Calculations on the (021) surface plane of In4SeS5 (Pmmn) with r2SCAN+rVV10 yield a surface energy σ of 0.41 J/m².
Calculations on the (001) surface plane of Cr8O21 (P1) with r2SCAN (remark: may be polar) yield a surface energy σ of 0.34 J/m².
With r2SCAN+U, we obtain for the (11-2) surface plane of Ti2VO5 (C2/c) a surface energy σ of 1.37 J/m².
With r2SCAN, we obtain for the (100) surface plane of YCu4In (F-43m) a surface energy σ of 1.58 J/m².